Simulation summary

When zinc tin nitride (R-3m) (on the lattice of ZnGeN2) is calculated with PBEsol, the elastic stiffness coefficient c$_{33}$ is 560.5 GPa, the elastic stiffness coefficient c$_{44}$ is 122.1 GPa, the Poisson's ratio (Voigt–Reuss–Hill average) is 0.316, the longitudinal sound velocity v$_l$ (polycrystalline) is 7.878 km/s, the shear sound speed (polycrystalline) is 4.088 km/s and the Θ$_D$ (elastic) is 643.0 K.
When Rb$_2$BrI (P4/mmm) is calculated with LDA, the elastic stiffness coefficient c$_{33}$ is 44.81 GPa and the elastic stiffness coefficient c$_{44}$ is 10.83 GPa.
We ran PBE on SnSiO4 (P-3m1) and found that its elastic stiffness coefficient c$_{33}$ is 215.4 GPa, its elastic stiffness coefficient c$_{44}$ is 13.52 GPa, its Poisson's ratio (Voigt–Reuss–Hill average) is 0.386, its longitudinal sound velocity v$_l$ (polycrystalline) is 7.050 km/s, its shear sound speed (polycrystalline) is 3.039 km/s and its Θ$_D$ (elastic) is 363.1 K.
We ran PBEsol on Al$_3$AsSb$_2$ (P3m1) and found that its elastic stiffness coefficient c$_{33}$ is 121.4 GPa and its elastic stiffness coefficient c$_{44}$ is 24.52 GPa.
We ran rVV10 on MoWSe$_4$ (P-6m2) and found that its elastic stiffness coefficient c$_{33}$ is 55.53 GPa, its elastic stiffness coefficient c$_{44}$ is 14.12 GPa and its Poisson's ratio (Voigt–Reuss–Hill average) is 0.236.
When PbCdS$_2$ (P4/mmm) is calculated with PBE, the elastic stiffness coefficient c$_{33}$ is 119.5 GPa, the elastic stiffness coefficient c$_{44}$ is 22.15 GPa, the Poisson's ratio (Voigt–Reuss–Hill average) is 0.281, the longitudinal sound velocity v$_l$ (polycrystalline) is 3.848 km/s, the shear sound speed (polycrystalline) is 2.123 km/s and the Θ$_D$ (elastic) is 243.2 K.
When GeSSe (P3m1) is calculated with PBE+D3(BJ), the elastic stiffness coefficient c$_{33}$ is 35.08 GPa and the elastic stiffness coefficient c$_{44}$ is 10.86 GPa.
When Janus SnSSe (P3m1) is calculated with PBE+D3(BJ), the elastic stiffness coefficient c$_{33}$ is 31.08 GPa and the elastic stiffness coefficient c$_{44}$ is 10.87 GPa.
When Li2Pt (P6/mmm) is calculated with r2SCAN, the elastic stiffness coefficient c$_{33}$ is 246.1 GPa, the elastic stiffness coefficient c$_{44}$ is 17.07 GPa, the Poisson's ratio (Voigt–Reuss–Hill average) is 0.308, the longitudinal sound velocity v$_l$ (polycrystalline) is 3.588 km/s, the shear sound speed (polycrystalline) is 1.890 km/s and the Θ$_D$ (elastic) is 264.0 K.